DFT results

BeCdHgSe₃ (P3m1)
functional: rMGGAC
mean electron mass: 0.16 electron masses

BiTeS₂ (C2)
functional: HSE06+D3(BJ)
mean electron mass: 0.28 electron masses

InGaS₂ (P3m1)
functional: LDA
mean electron mass: 0.15 electron masses

Mg₂Al₂S₂Se₃ (P3̄m1)
functional: PBEsol+D3(BJ)
mean electron mass: 0.36 electron masses

MgZn₂Se₃ (Imm2)
functional: MGGAC
mean electron mass: 0.20 electron masses

TlBr2I (P63/mmc)
functional: LDA
mean electron mass: 0.68 electron masses

Cd2ScIn3O8 (R-3m)
functional: v2-sregTM
mean electron mass: 0.23 electron masses

SrCaSc₂N₂O₂ (Pm)
functional: r²SCAN
remark: doubtful
mean electron mass: 0.51 electron masses

RbLiZnSe2 (I-4m2)
functional: LDA
mean electron mass: 0.17 electron masses

Ga2SnTe (I-42d)
functional: HSEsol+SOC
mean electron mass: 0.03 electron masses

RbK₃O₂ (P4̄m2)
functional: LDA
mean electron mass: 0.39 electron masses

HgZn2Te3 (C2221)
functional: GGA-PBEsol
mean electron mass: 0.04 electron masses